NiSi (nickel silicide) (Pnma, no. 62), N–N complex, with each N sitting off-centre in its own Ni vacancy,, MnP type structure, 96-site supercell, 3.08 Å apart, on lattice sites 3.34 Å apart, sharing 1 host neighbour, each N beside 3 Si and 1 Ni
functional: RPBE on rescaled r2SCAN geometries
remark: not checked against measurements; may include binding to the vacancy beside N; the interaction reaches far, so further shells and periodic images may matter
binding energy of the complex (positive if association is favoured): -0.330 eV

Ru (P63/mmc, no. 194), substitutional-interstitial Mn-N pair (Mn on the Ru site), 96-site supercell, 3.35 Å apart, sharing 3 host neighbours, N beside 6 Ru
functional: PBEsol on rescaled r2SCAN geometries
remark: not checked against measurements; the functionals find different magnetic states
binding energy of the complex (positive if association is favoured): 0.084 eV

Mo (Im-3m, no. 229), substitutional-interstitial Mg-C pair (Mg on the Mo site), 108-site supercell, 2.24 Å apart, sharing 4 host neighbours, C beside 5 Mo
functional: RPBE on rescaled r2SCAN geometries
remark: not checked against measurements; the interaction reaches far, so further shells and periodic images may matter
binding energy of the complex (positive if association is favoured): 0.119 eV

Cu (Fm-3m, no. 225), substitutional-interstitial Rh-N pair (Rh on the Cu site), 108-site supercell, 3.09 Å apart, sharing 3 host neighbours, N beside 6 Cu
functional: PBEsol on rescaled r2SCAN geometries
remark: not checked against measurements
binding energy of the complex (positive if association is favoured): -0.064 eV

Ir (Fm-3m), H-N pair (interstitial H and interstitial N), 108-site supercell, 4.12 Å apart, sharing no host neighbours, H beside 6 Ir, N beside 4 Ir
functional: PBEsol on rescaled r2SCAN geometries
remark: not checked against measurements
binding energy of the complex (positive if association is favoured): 0.014 eV

Rh (Fm-3m), Cu-N pair (Cu on Rh's site and interstitial N), 108-site supercell, 2.03 Å apart, sharing 4 host neighbours, N beside 5 Rh
functional: RPBE on rescaled r2SCAN geometries
remark: not checked against measurements
binding energy of the complex (positive if association is favoured): 0.126 eV